{"compound": "Zn in place of Ge at the interface of GaAs on Ge(110)", "system": "1.46×10¹⁴ per cm²", "method": "HSE", "E(Ge site, interior of Ge) − E(main interface site) [eV]": 0.19, "dopant energy on the Ge lattice site in the second Ge atomic layer from the interface, relative to the primary interface site [eV]": 0.17, "energy difference ΔE for Ge-site substitution in the first Ge atomic layer, measured from the main interface site [eV]": 0.00}
{"compound": "cubic LuNiSb(110) on an orthorhombic MgB₇(011) substrate", "method": "r2SCAN+rVV10 with HSE06 band edges", "ΔEv (LuNiSb relative to MgB₇) [eV]": 0.92, "ΔEc (LuNiSb relative to MgB₇) [eV]": -0.89}
{"compound": "hexagonal BN(0001) on top of rhombohedral Ga₂O₃(0001)", "method": "r2SCAN+rVV10", "work of separation [J/m^2]": 0.55, "minimum interfacial distance [Å]": 2.53, "interfacial dipole energy [eV]": -1.44}
{"compound": "tetragonal MnPd(001) on top of cubic ZnSe(100)", "method": "r2SCAN+rVV10", "remark": "this method failed a lab check: work of separation", "work of separation [J/m^2]": 1.63}
{"compound": "N_Si at the C49-TiSi₂(010)/Si(001) interface", "system": "areal density 1.69 × 10¹⁴ cm⁻²", "method": "r²SCAN", "remark": "another sort of site lies lower; the contact is strongly strained; an idealized interface; this method failed its lab check", "E(Si site, interior of Si) − E(main interface site) [eV]": 2.61, "ΔE (interstitial in Si bulk minus main interface site) [eV]": 2.46, "energy change on moving the solute from the main interface site to a substitutional site in the 6th Si atomic layer [eV]": 2.56, "energy at the substitutional site in the third Si atomic layer relative to the main interface site [eV]": 2.01, "energy difference ΔE for Si-site substitution in the first Si atomic layer, measured from the main interface site [eV]": 0.29, "energy of an interstitial at the interface relative to the main interface site [eV]": -0.24}
{"compound": "Td-WTe₂(001) contact on orthorhombic BaCO₃(001)", "method": "r2SCAN+rVV10 with HSE06 band edges", "remark": "this method failed a lab check: a barrier's change between two metals on one substrate", "n-type Schottky barrier height [eV]": 4.82, "p-type Schottky barrier height [eV]": 1.45}
{"compound": "R-3m RbSmO2(10-14) on F-43m BN(110)", "method": "r2SCAN+rVV10 with HSE06 band edges", "remark": "4f levels left out", "ΔEv (RbSmO₂ relative to BN) [eV]": -0.97, "ΔEc (RbSmO₂ relative to BN) [eV]": -1.87}
{"compound": "In(101) bonded to SrO-terminated cubic perovskite-type SrTiO₃(001)", "method": "r2SCAN+rVV10", "remark": "this method failed a lab check: a work of adhesion's change between two substrates", "work of separation [J/m^2]": 0.65, "work of adhesion (capped at twice the metal surface energy) [J/m^2]": 0.65, "Young–Dupré contact angle [deg]": 75}
{"compound": "WC in contact with GaN(000-1)", "method": "r²SCAN", "interfacial energy [J/m^2]": 2.20}
{"compound": "orthorhombic CaAg(111) on top of δ-Ni₂Si(001)", "method": "r2SCAN+rVV10", "work of separation [J/m^2]": 2.59, "minimum interfacial distance [Å]": 2.59, "contact potential difference Φ(CaAg) − Φ(Ni₂Si) [eV]": -1.56}
{"compound": "tetragonal MoO₂(100) on top of tetragonal CoPt(100)", "method": "r2SCAN+rVV10", "work of separation [J/m^2]": 1.59, "minimum interfacial distance [Å]": 1.81, "contact potential difference Φ(MoO₂) − Φ(CoPt) [eV]": 1.87}
{"compound": "C₄₉-TiSi₂ in contact with AlSb(001)", "method": "r²SCAN", "interfacial energy [J/m^2]": 1.15}
{"compound": "trigonal GeO₂(10-10) on top of β-Mo₂N(101)", "method": "r2SCAN+rVV10", "remark": "an idealized interface; this method failed its lab check", "ion-clamped inverse interfacial capacitance Ci⁻¹ [m²/F]": -4.7, "EOT adder in the frozen-ion approximation [Å]": -1.6}
{"compound": "TiAl(101) bonded to orthorhombic perovskite-type CaZrO₃(001)", "method": "r2SCAN+rVV10", "remark": "this method failed a lab check: a work of adhesion's change between two substrates", "work of separation [J/m^2]": 1.80, "work of adhesion (capped at twice the metal surface energy) [J/m^2]": 1.80, "Young–Dupré contact angle [deg]": 97}
{"compound": "Heusler Co₂MnGe(110) on top of L12 ScRh₃(110)", "method": "r2SCAN+rVV10", "work of separation [J/m^2]": 4.08, "minimum interfacial distance [Å]": 2.47, "contact potential difference Φ(Co₂MnGe) − Φ(ScRh₃) [eV]": 0.24}
{"compound": "R-3c Al2O3(0001) on Fm-3m Pd(111)", "method": "r2SCAN+rVV10", "remark": "this method missed its lab check", "static εzz of the film (z along the normal)": 11.3}
{"compound": "c-BN(100) on top of chalcopyrite MgGeAs₂(001)", "method": "r2SCAN+rVV10", "work of separation [J/m^2]": 1.53, "minimum interfacial distance [Å]": 1.95, "interfacial dipole energy [eV]": 0.36}
{"compound": "P-3m1 Sc2C(01-11) on Pm-3m HoMg(110)", "method": "r2SCAN+rVV10", "work of separation [J/m^2]": 2.03, "minimum interfacial distance [Å]": 2.31, "contact potential difference Φ(Sc₂C) − Φ(HoMg) [eV]": -0.55}
{"compound": "4H-SiC channel with an a-Be₀.₈Al₀.₂O₁.₁ dielectric", "method": "r2SCAN with hybrid band edges", "remark": "a learned potential made the glass", "ΔEv (4H-SiC relative to Be₀.₈Al₀.₂O₁.₁) [eV]": 3.061}
{"compound": "ZrSSe on PtSe2", "method": "r2SCAN+rVV10 with HSE06 band edges", "remark": "this method failed a lab check: barrier for holes", "ΔEv (PtSe₂ relative to ZrSSe) [eV]": 0.416}
{"compound": "CuPd(110) on Na2O(111) (antifluorite structure)", "method": "r2SCAN+rVV10 with HSE06 band edges", "n-type Schottky barrier height [eV]": 2.55}
{"compound": "1L-MoTe₂ contacted by Mg(0001)", "method": "r2SCAN+rVV10 with HSE06 band edges", "remark": "this method failed a lab check: a barrier's change between two contacts, against spectra", "n-type Schottky barrier height [eV]": 0.474, "p-type Schottky barrier height [eV]": 0.902}
{"compound": "TiP in contact with CdSe(0001)", "method": "r²SCAN", "interfacial energy [J/m^2]": 0.37}
{"compound": "tetragonal CdZnTe₂(100) [zincblende (110)] on top of tetragonal KAgO(101)", "method": "r2SCAN+rVV10", "work of separation [J/m^2]": 0.49, "minimum interfacial distance [Å]": 1.89, "interfacial dipole energy [eV]": 1.60}
{"compound": "Pt₃Si in contact with AlGaN₂(000-1)", "method": "r²SCAN", "interfacial energy [J/m^2]": 1.24}
{"compound": "I4/mcm Hf2Ge(211) on Cmcm BaPd(010)", "method": "r2SCAN+rVV10", "work of separation [J/m^2]": 1.43, "minimum interfacial distance [Å]": 2.60, "contact potential difference Φ(Hf₂Ge) − Φ(BaPd) [eV]": 2.08}
{"compound": "Ag(111) bonded to thortveitite-type Y₂Si₂O₇(110)", "method": "r2SCAN+rVV10 with HSE06 band edges", "n-type Schottky barrier height [eV]": 2.74}
{"compound": "tetragonal ZnF₂(100) on a tetragonal BaTiO₃(110) substrate", "method": "r2SCAN+rVV10 with HSE06 band edges", "ΔEv (ZnF₂ relative to BaTiO₃) [eV]": -2.11, "ΔEc (ZnF₂ relative to BaTiO₃) [eV]": 0.76}
{"compound": "orthorhombic BaTiO₃(010) on an orthorhombic Sc₂Se₃(001) substrate", "method": "r2SCAN+rVV10 with HSE06 band edges", "ΔEv (BaTiO₃ relative to Sc₂Se₃) [eV]": -2.24, "ΔEc (BaTiO₃ relative to Sc₂Se₃) [eV]": 0.03}
{"compound": "cubic CoSi₂(111) on top of hexagonal Zr₅Si₃(10-10)", "method": "r2SCAN+rVV10", "work of separation [J/m^2]": 3.81, "minimum interfacial distance [Å]": 2.54, "contact potential difference Φ(CoSi₂) − Φ(Zr₅Si₃) [eV]": 1.60}
{"compound": "orthorhombic TiGe₂(001) on top of monoclinic Nb₂O₅(100)", "method": "r2SCAN+rVV10", "minimum interfacial distance [Å]": 1.91, "interfacial dipole energy [eV]": -1.30}
{"compound": "F-43m BP(110) on P-4m2 AlGaAs2(112) [zincblende (110)]", "method": "r2SCAN+rVV10 with HSE06 band edges", "ΔEv (BP relative to AlGaAs₂) [eV]": 0.12, "ΔEc (BP relative to AlGaAs₂) [eV]": 0.32}